{"formula": "amorphous In-Ga-Zn oxide (In:Ga:Zn = 2:3:1)", "case": "In atom (neighbours O at 2.12, 2.12, 2.18, 2.19, 2.22 and 2.23 Å; nearest metal Ga at 3.14 Å; 2.6 Å from the defect) at interstitial H (charge +1; as a hydroxyl; nearest metals Ga at 2.5 Å, In at 2.6 Å, In at 2.8 Å, In at 2.8 Å and In at 3.1 Å)", "xc": "r2SCAN", "remark": "such values missed their lab check, which had only other elements; a learned potential made the glass; the sign means little, as η is near 1", "nuclear quadrupole interaction constant C_Q(¹¹⁵In) [MHz]": 83, "asymmetry parameter of the nuclear quadrupole interaction": 0.93}
{"formula": "O vacancy whose neighbors include 2 N in place of 2 O, near the interface of a-Al2O3 on a-InGa3Zn2O8", "case": "0.3 Å into the a-InGa3Zn2O8 from interface 1", "xc": "HSE06", "remark": "one site in one model; involves a charge at which two N have bonded as N2 or its anion; the defect moves or rebonds away from this site", "net spin moment, q = +6 [μ_B]": 0.00}